Calculated properties

optB88-vdW//rev-vdW-DF2 gives the reaction Ni(CH2CHCH2)Cp(g) + 44/5 O2(g) → Ni(s) + 8 CO2(g) + 17/5 H2(g) + 8/5 H2O(g) (remark: this method missed its lab check, putting depositions too far uphill) an electronic reaction energy ΔEr of -36.80 eV, a Gibbs free energy of reaction at 200 °C and 1 bar partial pressure of each gas of -38.64 eV, a Gibbs free energy of reaction at 300 °C and 1 bar partial pressure of each gas of -38.96 eV and a Gibbs free energy of reaction at 400 °C and 1 bar partial pressure of each gas of -39.30 eV.

DFT-HSE06 gives Ge on Al's site next to Zr on Al's site in wurtzite AlN (space group P63mc) (charge +1, spin 1/2, about Cs symmetry, nucleus: Al with 4 N at 1.87 to 1.92 Å, 2.94 Å from the atom with the most spin, mean of 2 alike) (remark: this charge is never the stable one; the isotropic part lacks core polarization) a smallest-magnitude principal value of the ²⁷Al hyperfine tensor of 6.40 MHz, an intermediate-magnitude principal component of A(²⁷Al) of 7.62 MHz and an aluminum-27 A-tensor principal value with the largest magnitude of 8.10 MHz.

binary-encounter-Bethe (BEB) theory on G0W0 levels//ωB97X-D3(BJ) gives gaseous BMe2(NMe2) (name: (dimethylamino)dimethylborane) (remark: not checked against measurements) an incident electron energy at maximum ionization cross section of 72 eV.

DFT-r2SCAN gives an O atom (bonded to 3 In and 1 Ga at 1.99 to 2.48 Å) in a-In–Ga–Zn–O with cation ratio In:Ga:Zn = 10:1:1 (defect-free, quenched sample 6) (remark: such values missed their lab check; a learned potential made the glass; the sign means little, as η is near 1) a ¹⁷O quadrupole coupling C_Q (eQV_zz/h) of -3.01 MHz and a ηQ of 0.98.